First-principles data

Calculations on Sc2AlSi2 (space group Immm, orthorhombic) with optB86b-vdW yield an average DOS within approximately ±0.2 eV of the Fermi level of 0.503 states/eV per atom. With TM, we obtain for SrAuBi (space group P4/nmm) an average DOS within approximately ±0.2 eV of the Fermi level of 0.232 states/eV per atom. Calculations on InAlN2 (space group C2/m, monoclinic) with HSE06@PBE yield a calculated minimum direct band gap of 3.030 eV. In experiments on Al0.5In0.5N (alloy, wurtzite, P63mc), the optical gap is 2.56 eV (film, sputtered on sapphire, degenerate n-type 10^20-10^21 cm-3, Burstein-Moss shifted). With DFT (PBEsol), we obtain for α-NiMoO4 (space group C2/m, monoclinic) (+0.8% (001) biaxial strain) a mean atomic volume of 12.0 Å³ per atom.